Compound  Space group  System  Theory  Work function [eV]
CeCo3Cu2  P6/mmm, No. 191  (20-21) face  RPBE  3.7